formula, symmetry, system, functional, remark, result
8-formula-unit BaTiO₃ perovskite supercell with 6 Sn substituted for Ti, -, "SQS, no configurational averaging, zero stress, space group: P4mm", HSE06 on r2SCAN+rVV10 geometries, not checked against measurements, calculated E_g 3.57 eV
AbA/CaC/AbA-stacked 3-layer WS₂, -, "sites labeled bottom to top, uppercase for anions and lowercase for cations", HSE06 on r2SCAN+rVV10 geometries, not checked against measurements, calculated E_g 1.78 eV
8-formula-unit SrTiO₃ perovskite supercell with 6 Ba substituted for Sr, -, "space group Cm, single quasi-random configuration, relaxed stress-free cell", DD-PBE0 on r2SCAN+rVV10 geometries, not checked against measurements, calculated E_g 3.72 eV
"Ca-Ta codoped zincblende GaN with 25% and 12.5% of the cations replaced, respectively", -, "stress-free, Ga₃₀Ca₁₂Ta₆N₄₈ SQS supercell, one configuration", r2SCAN meta-GGA, the same calculation in HSE06 missed its lab check, calculated E_g (counting any defect levels) 1.41 eV
"(Na, Sc)-codoped w-ZnO with Na on 4.17% and Sc on 4.17% of cation sites", -, "stress-free, Zn₄₄Na₂Sc₂O₄₈ SQS supercell, one configuration", r2SCAN+rVV10, the same calculation in HSE06 missed its lab check, calculated E_g (counting any defect levels) 1.35 eV
"HfO₂:Ti (Pca2₁, Ti on 6.25% of cation sites)", -, "stress-free, one SQS (Hf₃₀Ti₂O₆₄), homogeneous switching, polar layers become spacers and spacers become polar", HSE06 on r2SCAN+rVV10 geometries, -, calculated E_g (at the transition state) 5.14 eV
rutile TiO₂/GeO₂ (110) superlattice, -, "3 and 1 cation planes in turn, stress-free, space group Pmmm", DFT (PBEsol), not checked against measurements, calculated E_g 1.62 eV
wurtzite-type ZnO with magnesium substituted on 66.7% of the cation sites, -, "(0001) epitaxial film, -2% biaxial strain, alloy modeled by one Mg₃₂Zn₁₆O₄₈ SQS", DFT-LDA, the same calculation in HSE06 missed its lab check, calculated E_g (counting any defect levels) 2.46 eV
wurtzite Al0.67Sc0.33N with Ca on 12.5% of the cation sites and compensating vacancies on 4.17% of the N sites, -, "stress-free, one quasi-random Al26Sc16Ca6N46 cell", HSE06 on r2SCAN+rVV10 geometries, this method missed its lab check, calculated E_g (counting any defect levels) 2.70 eV
sphalerite-type AlN with La occupying 8.33% of the cation sublattice, -, "stress-free, Al₄₄La₄N₄₈ SQS supercell, one configuration", r2SCAN+rVV10, the same calculation in HSE06 missed its lab check, calculated E_g (counting any defect levels) 3.13 eV
TiF2, Fm-3m, -, RPBE//rev-vdW-DF2, open d shells are described poorly without a U; on a k-mesh that can miss the band edges, calculated E_g 0.72 eV
tetragonal (P42/nmc) HfO2 with Sn on 12.5% of the cation sites, -, "stress-free, one quasi-random Hf28Sn4O64 cell", r2SCAN+rVV10, "not checked against measurements; the tetragonal cell is distorted, and is tetragonal only on average", calculated E_g (counting any defect levels) 4.46 eV
"TiO₂/ZrO₂ superlattice (anatase structure, (001) orientation)", -, "3 + 1 cation layers per period, relaxed at zero stress, C2", HSE06 on r2SCAN+rVV10 geometries, not checked against measurements; its symmetry isn't settled, calculated E_g 3.71 eV
rutile TiO₂ supercell (8 formula units) containing 1 interstitial H plus 1 Al substituting for Ti, -, "most stable configuration found, (110)-oriented film, -2% in-plane biaxial strain, P1 symmetry", r2SCAN+rVV10, not checked against measurements, calculated E_g 2.64 eV
16-formula-unit anatase TiO₂ cell containing 1 Sr_Ti and 1 oxygen vacancy (V_O), -, "lowest-energy configuration found, zero stress, space group Pm", DD-PBE0 on r2SCAN+rVV10 geometries, not checked against measurements, calculated E_g 3.50 eV
"O-deficient, Ga-doped monoclinic ZrO₂ (P21/c), 12.5% of cation sites holding Ga and 3.12% of O sites empty for charge neutrality", -, "in-plane lattice fixed to the polar phase's (001) plane at +2% biaxial strain, most stable orientation of this phase, one Zr₂₈Ga₄O₆₂ special quasirandom structure", HSE06 on r2SCAN+rVV10 geometries, not checked against measurements, calculated E_g (counting any defect levels) 5.14 eV
"Al,F-codoped polar orthorhombic HfO₂ (Pca2₁) with Al on 6.25% of cation sites and F on 3.12% of anion sites", -, "stress-free, one SQS (Hf₃₀Al₂O₆₂F₂), homogeneous switching, polar layers become spacers and spacers become polar", HSE06 on r2SCAN+rVV10 geometries, -, calculated E_g (at the transition state) 6.64 eV
CoI2, C2/m, -, rev-vdW-DF2, open d shells are described poorly without a U; on a k-mesh that can miss the band edges, calculated E_g 0.00 eV
antipolar Pbca-ZrO₂ with 3.12% of the host cations replaced by strontium and 1.56% of the oxygen sites left vacant to compensate, -, "in-plane lattice fixed to the polar phase's (111) plane at +1% biaxial strain, most stable orientation of this phase, one Zr₃₁SrO₆₃ special quasirandom structure", DFT-LDA, not checked against measurements, calculated E_g (counting any defect levels) 3.64 eV
orthorhombic Pca2_1 ZrO₂ with Ga and Sc on 6.25% and 6.25% of the cation sites and compensating V_O on 3.12% of the O sites, -, "stress-free, Zr₂₈Ga₂Sc₂O₆₂ SQS supercell, one configuration", HSE06 on r2SCAN+rVV10 geometries, not checked against measurements; the polar phase is strongly distorted, calculated E_g (counting any defect levels) 5.32 eV
sphalerite-type AlN with Y occupying 25% of the cation sublattice, -, "stress-free, Al₃₆Y₁₂N₄₈ SQS supercell, one configuration", HSE06 on r2SCAN+rVV10 geometries, this method missed its lab check, calculated E_g (counting any defect levels) 3.88 eV
"(Be, Ti)-codoped w-AlN with Be on 25% and Ti on 25% of cation sites", -, "stress-free, Al₂₄Be₁₂Ti₁₂N₄₈ SQS supercell, one configuration", DFT (PBEsol), the same calculation in HSE06 missed its lab check, calculated E_g (counting any defect levels) 1.65 eV
"gallium and niobium co-doped o-HfO₂ (Pbcn), dopant contents 12.5% Ga and 12.5% Nb of cation sites", -, "stress-free, Hf₂₄Ga₄Nb₄O₆₄ SQS supercell, one configuration", HSE06 on r2SCAN+rVV10 geometries, not checked against measurements, calculated E_g (counting any defect levels) 4.82 eV
wurtzite GaN with B on 8.33% of the cation sites, -, "(0001) film at +1% biaxial strain, one quasi-random Ga44B4N48 cell, lowest unconstrained path found for polarization reversal in 48 formula units", HSE06 on r2SCAN+rVV10 geometries, -, calculated E_g (at the transition state) 3.12 eV
"Ca-Ta codoped zincblende GaN with 8.33% and 4.17% of the cations replaced, respectively", -, "stress-free, Ga₄₂Ca₄Ta₂N₄₈ SQS supercell, one configuration", HSE06 on r2SCAN+rVV10 geometries, this method missed its lab check, calculated E_g (counting any defect levels) 2.26 eV
planar-constrained hexagonal h-AlN with 16.7% of the cations replaced by Lu, -, "in-plane lattice fixed to that of wurtzite (0001) at 0% biaxial strain, one Al₄₀Lu₈N₄₈ special quasirandom structure", HSE06 on r2SCAN+rVV10 geometries, this method missed its lab check, calculated E_g (counting any defect levels) 3.35 eV
SnS-structured monolayer GeSe, -, "+2% uniaxial armchair strain, no in-plane Poisson relaxation, optimization started from the polar phase", r2SCAN meta-GGA, not checked against measurements, calculated E_g 1.93 eV
antipolar Pbca-ZrO₂ with 6.25% of the host cations replaced by aluminum and 1.56% of the oxygen sites left vacant to compensate, -, "in-plane lattice fixed to the polar phase's (001) plane at -3% biaxial strain, most stable orientation of this phase, one Zr₃₀Al₂O₆₃ special quasirandom structure", r2SCAN meta-GGA, not checked against measurements, calculated E_g (counting any defect levels) 4.11 eV
wurtzite Al0.67Sc0.33N with Lu on 8.33% of the cation sites, -, "stress-free, one quasi-random Al28Sc16Lu4N48 cell, lowest unconstrained path found for polarization reversal in 48 formula units", HSE06 on r2SCAN+rVV10 geometries, -, calculated E_g (at the transition state) 3.32 eV
CaZrO₃ perovskite, -, "epitaxial (111) film, +2% in-plane biaxial strain, P21/c symmetry", DD-PBE0 on r2SCAN+rVV10 geometries, not checked against measurements, calculated E_g 6.03 eV
gadolinium-doped tetragonal ZrO₂ (space group P42/nmc) with Gd on 6.25% of its cation sites and compensating vacancies on 1.56% of its O sites, -, "in-plane lattice fixed to the polar phase's (111) plane at 0% biaxial strain, most stable orientation of this phase, one Zr₃₀Gd₂O₆₃ special quasirandom structure", HSE06 on r2SCAN+rVV10 geometries, not checked against measurements; 4f levels left out, calculated E_g (counting any defect levels) 5.66 eV
monoclinic (P21/c) Hf0.5Zr0.5O2 with Se on 3.12% of the anion sites, -, "stress-free, Hf₁₆Zr₁₆O₆₂Se₂ SQS supercell, one configuration", HSE06 hybrid DFT, not checked against measurements, calculated E_g (counting any defect levels) 3.26 eV